clean GaN(10-10) surface, reaction N2H4(g) → N2H3* + H* (dissociative adsorption; N2H3 goes to the Ga atom and H to the N atom) at two bonded surface atoms (bare Ga and bare N), in-plane supercell area 1.32 nm² by r²SCAN+rVV10 → length of the new N-Ga bond in the product 1.93 Å, length of the new H-N bond in the product 1.02 Å